Formula	Space group	Functional	Remark	Result
Tl2MnSnSe4	I-42m	hybrid DFT (HSE06)	-	theoretical lowest direct bandgap 1.04 eV; theoretical E_g^SOC 0.84 eV
Na5NiO2S	P4/mmm	hybrid DFT (HSE06)	-	theoretical lowest direct bandgap 2.80 eV
I4KNa2Tl	P2/m, No. 10	hybrid DFT (HSE06)	-	theoretical lowest direct bandgap 4.05 eV; theoretical E_g^SOC 3.55 eV; theoretical minimum direct band gap with spin-orbit coupling 3.69 eV
AtK2O6Rb3	C2/m, No. 12	hybrid DFT (HSE06)	-	theoretical lowest direct bandgap 2.62 eV; theoretical E_g^SOC 2.64 eV; theoretical minimum direct band gap with spin-orbit coupling 2.66 eV
Cl8HgMn2Pb	P2/m, No. 10	hybrid DFT (HSE06)	-	theoretical lowest direct bandgap 3.35 eV; theoretical E_g^SOC 3.08 eV
InS2Sc	R3m, No. 160	hybrid DFT (HSE06)	-	theoretical lowest direct bandgap 2.22 eV; theoretical E_g^SOC 0.88 eV
C6H6CuN8O4	P21/c, No. 14	r2SCAN+rVV10	-	theoretical lowest direct bandgap 2.45 eV
C7H7BO3	Cc, No. 9	r2SCAN+rVV10	-	theoretical lowest direct bandgap 2.96 eV
Ba7Ir(BO3)6	R-3	DFT (r2SCAN)	-	theoretical lowest direct bandgap 0.57 eV
(H3O)Cl·H2O	P21/c, No. 14	r2SCAN+rVV10	-	theoretical lowest direct bandgap 5.81 eV
NaLi2TlF6	R3	hybrid DFT (HSE06)	-	theoretical lowest direct bandgap 5.15 eV; theoretical E_g^SOC 5.08 eV; theoretical minimum direct band gap with spin-orbit coupling 5.13 eV
MnO4Ti	I-4m2, No. 119	hybrid DFT (HSE06)	-	theoretical lowest direct bandgap 1.84 eV
potassium tetrafluoroaurate (KAuF4)	I4/mcm, No. 140	DFT (r2SCAN)	-	theoretical lowest direct bandgap 2.94 eV; theoretical E_g^SOC 2.83 eV
manganese(III) sulfate (Mn2(SO4)3)	P21/c, No. 14	r2SCAN+U	-	theoretical lowest direct bandgap 1.27 eV
Na2O3Ru	C2/c, No. 15	hybrid DFT (HSE06)	-	theoretical lowest direct bandgap 2.14 eV
palladium(II) fluoride (PdF2)	P21/c, No. 14	hybrid DFT (HSE06)	-	theoretical lowest direct bandgap 2.83 eV; theoretical E_g^SOC 2.66 eV
Cl6LiRbRu	P312, No. 149	hybrid DFT (HSE06)	-	theoretical lowest direct bandgap 1.77 eV
Li2O6VW	P1, No. 1	hybrid DFT (HSE06)	-	theoretical lowest direct bandgap 2.83 eV; theoretical E_g^SOC 2.68 eV
NaO7P2Tm	C2, No. 5	hybrid DFT (HSE06)	4f levels left out	theoretical lowest direct bandgap 7.62 eV
Rb3YbF6	P21/c	hybrid DFT (HSE06)	-	theoretical lowest direct bandgap 6.79 eV
BaGa2I4	C2/m, No. 12	hybrid DFT (HSE06)	-	theoretical lowest direct bandgap 2.98 eV; theoretical E_g^SOC 2.86 eV; theoretical minimum direct band gap with spin-orbit coupling 2.88 eV
C16H16N2O	P-1, No. 2	hybrid DFT (HSE06)	-	theoretical lowest direct bandgap 3.08 eV; theoretical E_g^SOC 2.99 eV
Ba2NO3Ta	Cmcm, No. 63	hybrid DFT (HSE06)	-	theoretical lowest direct bandgap 1.98 eV; theoretical E_g^SOC 1.96 eV; theoretical minimum direct band gap with spin-orbit coupling 1.96 eV
CaO5Ti2	Pbam, No. 55	hybrid DFT (HSE06)	-	theoretical lowest direct bandgap 4.35 eV; theoretical E_g^SOC 4.29 eV